Computed values

The (110) surface of SrPt2In2 (space group C2/m) (12.1 Å film) was studied in BEEF-vdW, where its work function equals 4.29 eV.
Within r²SCAN, $\mathrm{Pb_{Sn}}$ in cubic SnO$_{2}$ (space group Pa$\bar{3}$, no. 205) (1 out of 8) is found to have a lattice constant a of 5.133 Å, a mean distance from the doped site to its 6 nearest neighbours of 2.167 Å and a change in volume per atom of 1.898 %.
BiTiO$_{4}$ (space group Cmcm, no. 63) was studied in GGA-PBEsol, where its density of states within about 0.4 eV of the Fermi level equals 0.632 states/eV per atom.
Within r²SCAN, the In$_{4}$ZnCa$_{5}$ (1 1 0) surface (space group P4/mmm, no. 123) (slab thickness = 5.3 Å) (remark: doubtful: the cells may differ in a second way, such as a distortion that only some of them made, so their differences needn't come from the stated change) is found to have a mean distance to the nearest neighbour of 3.203 Å and a distance between the film's outermost nuclei of 3.405 Å.